Calculated properties

formula; case; functional; remark; transition level above valence band of amorphous In3GaZn2O8 (+1/0) [eV]; transition level below conduction band of amorphous In3GaZn2O8 (+1/0) [eV]; transition level above valence band of amorphous HfO2 (+1/0) [eV]; transition level below conduction band of amorphous HfO2 (+1/0) [eV]
Ga on Hf's site near the interface of amorphous HfO2 on amorphous In3GaZn2O8; 1.2 Å into the amorphous HfO2 from interface 2, at a site bonded to 6 O; HSE06; "one site in one model; a metastable level; involves a charge at which the stack's own anions bond to each other; this method missed its lab check"; 2.14; 0.13; 2.09; 3.47